Simulation summary

magnesium orthostannate (Cmc2_1) by SevenNet-0 (machine-learned potential) → enthalpy of formation -2.2 eV per atom
Hf2Co2Zn (Immm) by PBEsol+DMFT → long-time d-shell moment in the paramagnet (maximum over sites) 0.150 Bohr magnetons, largest equal-time local magnetic moment of any d shell 1.413 Bohr magnetons, mass enhancement factor 1.193
K2CdSiTe4 (Fmm2), +2.25% biaxial strain in the (010) plane, other dimensions held by PET-OMAD-S (machine-learned potential) → strain energy per atom 4.282 meV/atom, average in-plane normal stress (+ tensile, − compressive) 0.950 GPa
NbCo2Al3 (P4/mmm) by HSE → density of electronic states g(E) within roughly 0.2 eV on either side of the Fermi level 0.242 states/eV per atom